First-principles data

## Al atom inserted into amorphous ZrO2, defect charge +3, ensemble average over cells
r²SCAN results
remark: a learned potential made the glass
Bader charge of Al (at the start of migration): 2.58 e
net spin moment (at the start of migration): 0 μB
distance from Al to its nearest atom (at the start of migration): 1.79 Å
strain energy of the glass (at the start of migration): 5.06 eV